## Ag2CuSnSe4(001) surface [I-4], half a layer of Se termination above AgCu and, on the other side, half a layer of Se termination above AgSn
r2SCAN+rVV10 results
mean surface excess energy per unit area: 0.64 J m⁻²
tensile surface stress averaged over both faces and all in-plane directions: 0.4 N/m

## BaAl4O7 [Pnma], F_O defect, site 4c at 0.34 0.25 0.71, in the growth that favours it most
r2SCAN with HSE06 band edges results
remark: further charges may be stable
formation energy at the VBM for charge state +1: -3.65 eV
formation energy at the VBM for charge state -1: 7.05 eV

## Cd2B2O5 [P-1], V_O defect, site 2i at 0.27 0.7 0.06, in the growth that favours it most
r2SCAN with HSE06 band edges results
remark: further charges may be stable
formation energy at the VBM for charge state +2: -2.52 eV
formation energy at the VBM for charge state +1: 0.30 eV
formation energy at the VBM for charge state 0: 2.65 eV

## YIrSi2 [Immm], (100) surface, ending in YIrSi2 over YIrSi2
r2SCAN meta-GGA results
mean of the two principal surface stresses (tension positive): 2.1 N/m

## CaLa2Se3 [P-3m1], (0001) surface, ending in half a plane of Ca over Se
r2SCAN+rVV10 results
specific surface energy: 1.13 J m⁻²

## AuGaS2 [Cc], H_i defect, in the growth that favours it most
r2SCAN with HSE06 band edges results
remark: further charges may be stable
midgap formation energy: 1.71 eV

## NiSi64 [P-43m], (111) surface, ending in Ni over 16 Si
r2SCAN meta-GGA results
electron work function: 4.85 eV

## Ba2PtO3 [Immm], (001) surface, ending in O over Ba, from the bulk band edges
r2SCAN meta-GGA results
EA: 1.43 eV

## Y6In2N [Fm-3m], (110) surface, ending in half a plane of Y over half a plane of Y and Y2In2N
r2SCAN meta-GGA results
specific surface energy: 1.18 J m⁻²

## BaP10 [Cmc21], As on P's site, site 4a at 0 0.19 0.58, in the growth that favours it most
r2SCAN with HSE06 band edges results
midgap formation energy: -0.08 eV

## beta-Ga2O3 [C2/m], Be on Ga's site next to Mg on Ga's site
r2SCAN meta-GGA results
minimum computed energy of the pair at 4.47 Å relative to the pair at its shortest separation (total charge -2): -0.10 eV

## Ba2PdSn [R3m]
r2SCAN+rVV10 results
single-layer strain on separation from the parent crystal: 1.5 %
center-to-center distance between adjacent layers in the bulk: 8.75 angstrom
distance of closest approach between atoms of different layers: 5.26 angstrom

## Mg2(SeO3)F2 [Pnma], V_F defect
r2SCAN with HSE06 band edges results
remark: further charges may be stable
300 K emission peak width (FWHM) for capture of a VBM hole by the 0 charge state: 0.75 eV

## W2MoSe2S4(0001) surface [P-6m2], S termination above W, S and Se, from the bulk band edges
HSE06 hybrid DFT results
EA: 4.04 eV

## La3YO6 [Ia-3], Mg on Y's site
r2SCAN with HSE06 band edges results
remark: further charges may be stable
N_unpaired (q = +1): 0.00
N_unpaired (q = 0): 1
N_unpaired (q = -1): 0.00

## TiRu7O16(100) surface [Immm], 4 O termination above TiRu7O8
r2SCAN meta-GGA results
specific surface energy: 1.11 J m⁻²

## C49 HfSi2 [Cmcm], (010) surface, ending in Si over Hf
r2SCAN meta-GGA results
mean of the two principal surface stresses (tension positive): 0.7 N/m

## MgZn7O8 [P3m1], Li on Mg's site
r2SCAN with HSE06 band edges results
remark: further charges may be stable
N_unpaired (q = 0): 1
N_unpaired (q = -1): 0.00

## beta-AgBiSe2, F_Se defect
HSE06 hybrid DFT results
ε(+/0) − Ev: 0.72 eV
Ec − ε(+/0): 0.00 eV

## LiSrP [P63/mmc], (0001) surface, ending in half a plane of LiP over Sr, from the bulk band edges
HSE06 hybrid DFT results
EA: 2.22 eV

## GaAlN2 [P3m1], Si on Ga's site, in the growth that favours it most
r2SCAN with HSE06 band edges results
formation energy at the VBM for charge state +1: -2.54 eV
formation energy at the VBM for charge state 0: 1.63 eV

## La3Mn2Sb3O14(10-14) surface [R-3m], half a layer of O termination above La2Sb2O6, from the bulk band edges
HSE06 hybrid DFT results
EA: 3.78 eV

## YInF6 [Fm-3m], V_F defect
r2SCAN with HSE06 band edges results
zero-phonon line for hole capture in charge state 0: 5.89 eV
reorganization energy for hole capture by the q = 0 defect: 2.25 eV
mean phonon energy ħω for hole capture at q = 0: 44 meV
lower bound on the electron–phonon coupling strength (Huang–Rhys S) for hole capture at defect charge 0: 50.9
classical nonradiative hole-trapping barrier (defect charge 0 before capture): 1.47 eV
photoluminescence peak energy for radiative recombination of a valence-band hole with the defect in charge state 0: 3.64 eV

## CdNpO2(TeO3)2 [C2/m]
r2SCAN+rVV10 results
center-to-center distance between adjacent layers in the bulk: 6.04 angstrom
distance of closest approach between atoms of different layers: 2.79 angstrom